[r2SCAN on HSE06 geometries] GaN, scandium–vacancy complex (ScGa–VN), charge -1, spin 1, about Cs symmetry, nucleus: Ga with 4 N at 1.94 to 1.95 Å, 5.08 Å from the atom with the most spin (remark: the ground state is unsure; the sign means little, as η is near 1): ⁶⁹Ga quadrupole coupling constant = -1.80 MHz